reconstructed SrO-terminated tetragonal SrTiO3(001) after hydroxylation, with bridging OH on two Sr and lattice OH, in which 6.6 OH per nm² have been replaced by F, 1.21 nm² surface cell by rev-vdW-DF2//r²SCAN+rVV10 -> vacuum-level shift ΔE_vac from the unmodified surface, with the slab-interior potential as reference 1.49 eV